- hexagonal ZnS, +2.25% [1-100] uniaxial strain: SCAN0 computed smallest direct gap 4.339 eV [observed: unstrained ZnS (2H, P63mc): band gap 3.91 eV (2 K, gap at Gamma)]
- AgAuAl2S4 [I-4]: DFT-LDA electron effective mass 0.18 m_e
- In4GaAs2Sb3 [R3m]: GGA-PBEsol lowest optical phonon at the zone centre (negative if imaginary) 25.81 cm⁻¹, mean lattice thermal conductivity at 300 K 8.799 W/(m K), lattice thermal conductivity across the c axis at 300 K 9.474 W/(m K), mean lattice thermal conductivity at 300 K with a single isotope of each element 8.840 W/(m K)
- Cu2GeS3 [Imm2]: r²SCAN volume 18 Å³/atom
- NaAgTe [Cmme]: HSE06+BSE refractive index at 589 nm with excitons 3.094
- YSbO3 [R3m]: GGA-PBEsol hole mass (harmonic mean over directions) 2.099 m_e, shear modulus (Hill average) 23.95 GPa, Young's modulus (Hill average) 64.49 GPa, elastic constant C11 146.3 GPa, elastic constant C12 91.10 GPa
- Ti4C2SbTe [P-6m2]: rVV10 density of states within about 0.2 eV of the Fermi level 0.595 states/eV per atom
- InAlPSb [Pmm2], -2% biaxial strain in the (001) plane: r²SCAN lattice constant a 4.127 Å, lattice constant b 4.200 Å, lattice constant c 6.161 Å, density 4.580 g/cm³, mean distance to the nearest neighbour 2.511 Å, shortest distance from P to its first shell of neighbours 2.421 Å